At the r2SCAN+rVV10 level, a sheet of vanadium(III) oxide bromide (VOBr) (in the TiOBr lattice) shows a maximum local spin moment of 1.881 μ_B.
According to PET-OMat-S+D3(BJ) (machine-learned potential), CdZnNCl [#156] has a B_0 of 47 GPa.
According to LDA+U, CrFeO3 [R3c] (-1% biaxial strain in the (0001) plane) has a maximum local spin moment of 4.089 μ_B.
According to GGA-PBE, CaMn₄O₈ [#166] has a net magnetic moment μ of 0.77 μ_B/atom.
According to PET-OMat-S (machine-learned potential), In₄P₂NSb [#160] ((0001) in-plane biaxial strain of -0.5%) has an E(ε) − E(0) of 0.369 meV/atom and a mean in-plane stress σ_∥ (positive = tensile) of -0.469 GPa.
At the HSE06@PBE level, SiZrO4 [P21] shows a calculated E_gap of 4.33 eV. Measurements on SiZrO4 (amorphous) find a band gap of 6.0 eV.
At the revPBE level, LiIn₃ [#194] (remark: doubtful) shows a density of states N(E) averaged over approximately E_F ± 0.2 eV of 0.382 states/eV per atom.
At the r²SCAN level, IrHf2VO8 [Cmm2] shows a formation energy of -2.78 eV per atom.
According to WC, In3NAs2 [Imm2] (+2% biaxial strain in the (001) plane) has an E(ε) − E(0) of 4.531 meV/atom and a mean in-plane stress σ_∥ (positive = tensile) of 1.506 GPa.
At the GGA-PBE level, Mg2HfZrO6 [P4/mmm] shows a formation energy of -2.52 eV per atom.
According to GGA-PBEsol, Cu3Au-type TiPt₃ ((110) in-plane biaxial strain of +0.5%) (remark: doubtful: the k-mesh, or the interpolation on it, may be too coarse) has a density of states N(E) averaged over approximately E_F ± 0.2 eV of 0.368 states/eV per atom.
At the MACE-MPA-0 (machine-learned potential) level, ordered Si₀.₅Ge₀.₅ [#51] ((100) in-plane biaxial strain of +2.4%) shows a cell volume per atom of 22.4 Å³ per atom.